DFT (r2SCAN) predicts that an N vacancy with added Cl near the interface of SiO2 on GaN(1-100) (0.5 Å into the GaN from interface 1) (remark: one site in one model; the defect moves or rebonds away from this site; includes a wider rearrangement of the stack; not checked against measurements) has an E_bind(Cl) (relative to the isolated atom, εF at the VBM of GaN, positive if exothermic) of 2.11 eV.
hybrid DFT (HSE06) gives the Cl-decorated Si dangling bond with one back bond each to Ge, O and Si near the interface of the HfO2/SiO2 stack with Si0.5Ge0.5(001) coherently strained to Si (0.4 Å into Si0.5Ge0.5 from interface 4, the lower-side (001) Si0.5Ge0.5–SiO2 interface) (remark: one site in one model; the site was built around H, so may be tight; a lower structure may be missing; not checked against measurements) a detachment energy of chlorine as a free atom, with the charge state staying at 0 of 4.36 eV, an E_bind(Cl) (relative to the isolated atom, εF at the VBM of Si0.5Ge0.5, positive if exothermic) of 4.36 eV, an Eb vs. free Cl atom (EF = Ev + Eg/2 in Si0.5Ge0.5, > 0 if bound) of 4.36 eV and a BE w.r.t. free Cl atom (positive = bound, EF at Si0.5Ge0.5 CB edge) of 4.13 eV.